Q: What does rMS-RPBEl give for TiRhCuGa in F-43m (-1.2% biaxial strain in the (111) plane)?
A: The atomic volume is 13.7 Å³/atom.